First-principles data

r²SCAN run on LaPd3Se4(210) surface (Pm-3n, #223) finished: γ_surf = 0.8 J m-2
r²SCAN run on SrLaMgRuO6(11-1) surface (Pc, #7) (remark: may be polar) finished: γ_surf = 1.4 J m-2
r²SCAN run on Ba2HfS4 (I4/mmm), (001) surface finished: γ_surf = 0.4 J m-2
r²SCAN run on ordered In0.5Ga0.5AlO3(40-1) surface (Cm, #8) finished: γ_surf = 1.1 J m-2
r2SCAN+rVV10 run on half-Heusler ScPdBi(210) surface finished: γ_surf = 1.4 J m-2
LDA run on Th5Pd2(100) surface (C2/c, #15) finished: γ_surf = 1.4 J m-2
r2SCAN+rVV10 run on ThB12(331) surface (Fm-3m, #225) finished: γ_surf = 3.1 J m-2
r²SCAN run on Y15Au16Sb (Fm-3m), (331) surface finished: γ_surf = 1.1 J m-2
r2SCAN+rVV10 run on ordered Bi2Te2.5S0.5(100) surface (C2/m, #12) finished: γ_surf = 0.1 J m-2
r2SCAN+rVV10 run on PtIn2 (Fm-3m), (211) surface finished: γ_surf = 1.3 J m-2
r²SCAN run on Hf2Ti3Si4(11-3) surface (P2_1/c, #14) finished: γ_surf = 2.3 J m-2
r²SCAN run on Lu3Pd2Ga9(012) surface (Immm, #71) (remark: perhaps lowered by a distortion) finished: γ_surf = 1.1 J m-2
r2SCAN+rVV10 run on TlHP2O7(001) surface (P2_1/c, #14) finished: γ_surf = 0.6 J m-2
r²SCAN run on TiTaCu(110) surface (P4/nmm, #129) finished: γ_surf = 2.2 J m-2
r²SCAN run on Sc3AgN(103) surface (I4/mcm, #140) finished: γ_surf = 1.6 J m-2
r2SCAN+rVV10 run on Na2SrI4(110) surface (Cmmm, #65) finished: γ_surf = 0.2 J m-2